Task: estimate the HSEsol result for Be16Zn16OTe31 (space group No. 44).
Answer: calculated bandgap energy 2.45 eV